First-principles data

Calculations on the (10-10) surface of Li2MgAg4Zn (R-3m) (3.9 Å film) with DFT-PBE yield a surface energy γ of 0.80 J/m^2.

With DFT-PBE, we obtain for a (100) slab of CaH₄Mg (P2₁/m, #11) (17.3 Å film) a surface energy γ of 0.70 J/m^2.

Calculations on the (110) surface of beta-LiAl (Fd-3m) (9.0 Å film) with DFT-PBEsol yield a surface energy γ of 0.83 J/m^2.

With DFT (LDA), we obtain for a (10-10) slab of AuMg₅ (R32, #155) (7.7 Å film) (remark: doubtful: it includes the strain energy of another functional's geometry) a surface energy γ of 0.92 J/m^2.

Calculations on a (010) slab of AlInN₆Sc₄ (Pmmn, #59) (14.2 Å film) with optB88-vdW (remark: doubtful: it includes the strain energy of another functional's geometry) yield a surface energy γ of 2.82 J/m^2.

With DFT-PBE, we obtain for a (100) slab of SnTeZr (P4/nmm, #129) (10.3 Å film) a surface energy γ of 0.84 J/m^2.

Calculations on a (010) slab of ordered Hf₁.₅Ti₀.₅N (Amm2, #38) (7.5 Å film) with PET-OMat-S (machine-learned potential) yield a surface energy γ of 2.05 J/m^2.

With DFT-PBEsol, we obtain for a (111) slab of Sn₃Y (Pm-3m, #221) (5.3 Å film) (remark: doubtful: it includes the strain energy of another functional's geometry) a surface energy γ of 0.54 J/m^2.

Calculations on a (001) slab of stannous fluoride (P4₁2₁2, #92) (19.3 Å film) with DFT-PBE yield a surface energy γ of 0.16 J/m^2.

Calculations on a (10-10) slab of lutetium fluoride (P-3m1, #164) (13.4 Å film) with DFT-PBE (remark: doubtful: it includes the strain energy of another functional's geometry) yield a surface energy γ of 0.20 J/m^2.

With DFT-PBEsol, we obtain for a (110) slab of LiMnPd₂ (Fm-3m, #225) (8.5 Å film) a surface energy γ of 1.45 J/m^2.

Calculations on the (001) surface of PdNi4 (C2/m) (10.6 Å film) with PET-OMat-S (machine-learned potential) yield a surface energy γ of 2.45 J/m^2.

Calculations on the (001) surface of Ru3Co (C2/m) (4.6 Å film) with DFT-r2SCAN (remark: doubtful: it includes the strain energy of another functional's geometry) yield a surface energy γ of 2.93 J/m^2.

With DFT-PBEsol, we obtain for a (001) slab of CN₂Nb₃ (Immm, #71) (9.5 Å film) (remark: doubtful: it includes the strain energy of another functional's geometry) a surface energy γ of 2.09 J/m^2.

With MACE-MPA-0 (machine-learned potential), we obtain for a (110) slab of NNbO (I4₁md, #109) (9.7 Å film) a surface energy γ of 1.23 J/m^2.

Calculations on a (110) slab of Al₅CoNi₄ (P4/mmm, #123) (6.0 Å film) with SevenNet-0 (machine-learned potential) yield a surface energy γ of 1.35 J/m^2.